Computed values

Nb6WSi (Pm-3)
functional: HSEsol
calculated band gap Eg: 0.00 eV

tetragonal Ni3CoGe2 (P4mm), under biaxial strain of +2.4% in the (001) plane
functional: PBEsol
mean density of states in a window of roughly ±0.2 eV centred on EF: 0.733 states/eV per atom
energy relative to the unstrained structure: 10.31 meV per atom
avg. in-plane stress (+ = tension): 5.626 GPa

AgBi3As2Te2 (P-4m2)
functional: r²SCAN
ρ: 6.494 g/cc
mean nearest-neighbor separation: 2.851 angstrom
unit cell dimension a: 5.011 angstrom
c: 11.61 angstrom
average Bi-site bond length (4 nearest neighbors): 2.928 angstrom

Pt5Ni7 (Cm)
functional: r²SCAN
remark: doubtful: it includes the strain energy of another functional's geometry
formation energy: -0.07 eV per atom

tetragonal Ag2Y3La (P4/mmm), uniaxially strained by +2.4% along [110]
functional: r2SCAN+SOC
volume per atom: 28.0 A^3/atom

tetragonal Al3Ni2Mn (P4/mmm)
functional: HSE06
remark: not the ground state
calculated band gap Eg: 0.00 eV

triclinic C6H3I2NSe3 (P-1), uniaxially strained by +3% along [010]
functional: rVV10
volume per atom: 18.2 A^3/atom

orthorhombic Sn3Sc2 (Immm)
functional: PET-MAD-S 1.6 (machine-learned potential)
volume per atom: 24.3 A^3/atom

FeCu3F7 (Cmmm)
functional: AM05
remark: doubtful: the cells may be in different spin or electronic states, so their differences needn't come from the stated change
net spin moment: 0.45 μB/atom

tetragonal Cd2SiTe4 (I-42m)
functional: PBEsol
G_Hill: 12.09 GPa
E_VRH: 31.34 GPa
elastic stiffness c11: 41.26 GPa
elastic stiffness c12: 13.18 GPa
elastic stiffness c13: 22.39 GPa

tetragonal NiSr2O2Cl2 (I4/mmm), collinear AFM, moments changing sign from one (110) plane to the next
functional: PBEsol
ρ: 4.710 g/cc
mean nearest-neighbor separation: 2.403 angstrom

orthorhombic AgPt5 (Cmmm)
functional: SevenNet-l3i5 (machine-learned potential)
frequency of the lowest Γ-point optical mode (negative values denote imaginary frequencies): 83.15 cm⁻¹

chalcopyrite-type CuPN2, +2.4% biaxial strain in (001), no Poisson relaxation
functional: HSE06
mean nearest-neighbor separation: 1.783 angstrom
shortest bond length from Cu to its first coordination sphere: 2.178 angstrom
maximum distance from Cu to its first-shell neighbors: 2.178 angstrom

BiTlF6 (Fm-3m), -2.4% uniaxial strain along [001]
functional: HSE06
volume per atom: 21.1 A^3/atom

rhombohedral NiCoTi2Si2 (R3m), under biaxial strain of +1% in the (0001) plane
functional: r2SCAN+rVV10
energy relative to the unstrained structure: 1.937 meV per atom
avg. in-plane stress (+ = tension): 2.131 GPa

PdCdCu3 (C2/c)
functional: r²SCAN
average Cd-site bond length (12 nearest neighbors): 2.708 angstrom